DFT results

compound  space group  case  method  result
hexagonal titanium(III) nitride (TiN)  P6$_{3}$/mmc  started as wurtzite  DFT (r2SCAN)  ρλ perpendicular to the c-axis 9.559 10⁻¹⁶ Ω m²; ρλ product along [001] 7.205 10⁻¹⁶ Ω m²; energy relative to the rock-salt phase 110.0 meV atom⁻¹
rhombohedral O1 Sc2 Zn1  R3m  -  DFT (r2SCAN)  ρλ perpendicular to the c-axis 12.13 10⁻¹⁶ Ω m²; ρλ product along [001] 24.28 10⁻¹⁶ Ω m²
rhombohedral Ga2 In1 Zn1  R$\bar{3}$m  on the lattice of InGa2Al  DFT (r2SCAN)  ρλ perpendicular to the c-axis 6.550 10⁻¹⁶ Ω m²; ρλ product along [001] 6.569 10⁻¹⁶ Ω m²
hexagonal Ag1 Cu1  P$\bar{6}$m2  on the lattice of PdAg  DFT (r2SCAN)  ρλ perpendicular to the c-axis 7.713 10⁻¹⁶ Ω m²; ρλ product along [001] 9.111 10⁻¹⁶ Ω m²
hexagonal Pd1 S2 Ta1  P$\bar{6}$m2  -  DFT (r2SCAN)  ρλ perpendicular to the c-axis 16.68 10⁻¹⁶ Ω m²; ρλ product along [001] 19.38 10⁻¹⁶ Ω m²
tetragonal Ir1 Nb2 Pd1  P4/mmm  -  N12  ρλ perpendicular to the c-axis 5.960 10⁻¹⁶ Ω m²; ρλ product along [001] 8.880 10⁻¹⁶ Ω m²
rhombohedral C2 Nb1 Zr1  R$\bar{3}$m  -  DFT-PBEsol  ρλ perpendicular to the c-axis 11.39 10⁻¹⁶ Ω m²; ρλ product along [001] 10.10 10⁻¹⁶ Ω m²
rhombohedral C1 N1 Ti1 Zr1  R3m  -  DFT-PBEsol  ρλ perpendicular to the c-axis 10.02 10⁻¹⁶ Ω m²; ρλ product along [001] 9.128 10⁻¹⁶ Ω m²